Computed values

| formula | symmetry | case | method | remark | computed lowest direct bandgap [eV] | lab value |
|---|---|---|---|---|---|---|
| GaAl4P2As3(11-20) surface | R3m, #160 | 7.9-Å-thick slab | GGA-PBEsol | - | 1.346 | - |
| Rb2CaSn2Se4 | C2/m | (010) surface, 4.2 Å film | GGA-PBEsol | - | 1.265 | - |
| silver(I) chloride(11-20) surface | R3m, #160 | 8.4-Å-thick slab | TASK | - | 2.908 | bulk AgCl (phase not stated): smallest direct gap 5.46 eV (4.2 K, exciton peak plus binding energy, optical absorption) |
| Fr2Zn2Te3 | C2/m | (010) surface, 4.5 Å film | HSE12s | doubtful: the cells may differ in a second way, such as a distortion that only some of them made, so their differences needn't come from the stated change | 2.721 | - |
| HgAsP | R3m | - | HISS+SOC | doubtful | 1.369 | - |
| YLuO3 (yttrium lutetium oxide) | R-3, #148 | (0001) surface plane, 19.8-Å-thick slab | HISS | - | 4.143 | - |
| tricalcium dinitride | C2/m, #12 | - | r2SCAN meta-GGA | - | 1.991 | Ca3N2 (α, anti-bixbyite, Ia-3): band gap 1.55 eV |
| Li2SrSnSe4 (lithium strontium tin selenide) | I-42m, #121 | (100) surface plane, 7.0-Å-thick slab | r²SCAN+SOC | - | 2.615 | - |
| scandium sesquiselenide(100) surface | P21/m, #11 | 13.0-Å-thick slab | HSE06 hybrid DFT | - | 2.007 | bulk Sc2Se3 (Fddd): band gap 2.13 eV |
| MgPb2Se3 (magnesium lead selenide) | P-3m1, #164 | (10-10) surface plane, 7.2-Å-thick slab | GW (G₀W₀@r²SCAN) | - | 2.133 | - |
| zircon-type lutetium vanadate | - | - | r2SCAN meta-GGA | - | 3.323 | band gap 3.8 eV (single crystal) |
| SnHg3Se4 (tin mercury selenide) | Pmn21, #31 | (010) surface plane, 15.0-Å-thick slab | HSE06 hybrid DFT | - | 1.428 | - |